K$_8$As$_2$Te in R$\bar{3}$m / hybrid DFT (HSE06) / calculated minimum direct energy gap 1.07 eV
Ag$_2$HgGeTeS$_3$ in Cm / r2SCAN+rVV10 / calculated minimum direct energy gap 0.32 eV
SmInS3 in Pnma / hybrid DFT (HSE06) (remark: 4f levels left out) / calculated minimum direct energy gap 1.91 eV
Cd2SnGeP4 in I-4 / hybrid DFT (HSE06) / calculated minimum direct energy gap 1.41 eV / calculated SOC-corrected band gap 1.40 eV / theoretical density 4.68 g cm⁻³ / signed distance to the hull of all other phases (positive above) 4 meV atom⁻¹